Simulation summary

We ran r2SCAN+D3(BJ) on Al substituting for Os in Li2OsCl6 [R-3] (1 in 4) and found that its spin polarisation in the vicinity of the Fermi level is -98.58 %, its total magnetic moment per cell is 7 μ_B and its largest local spin magnetic moment μ_spin is 1.493 μ_B. When a (110)-oriented surface of tetragonal AlNiS₂ [I-42d, tetragonal] (3.7 Å thick film) is calculated with LDA, the density of states within about 0.2 eV of the Fermi energy is 0.541 states/eV per atom, the spin polarisation in the vicinity of the Fermi level is -81.65 % and the largest local spin magnetic moment μ_spin is 0.780 μ_B. When an Ag substitutional on Ni (Ag_{Ni}) in ilmenite-type nickel titanate (site fraction 1/8) is calculated with r2SCAN+rVV10 (remark: not the ground state), the total magnetic moment per cell is 15 μ_B and the largest local spin magnetic moment μ_spin is 1.674 μ_B. We ran HISS on Mg2C [Fm-3m] and found that its calculated minimum direct band gap is 2.866 eV. We ran r2SCAN on orthorhombic PtPdSi₂ [Pmn2₁, orthorhombic] and found that its mean atomic volume is 14.9 Å³/atom. We ran PET-OMAD-S (machine-learned potential) on monoclinic RhIr₂VY₂ [C2/m, monoclinic] and found that its transverse sound velocity v_t of the polycrystalline aggregate is 2.355 km/s and its elastic Debye temperature θ_D is 304.1 K. When Pd3Ga [P63/mmc] is calculated with r2SCAN-L, the density of states within about 0.4 eV of the Fermi energy is 0.809 states/eV per atom. When trigonal RhBaSbO₆ [P312, trigonal] is calculated with TASK, the largest local spin magnetic moment μ_spin is 1.148 μ_B.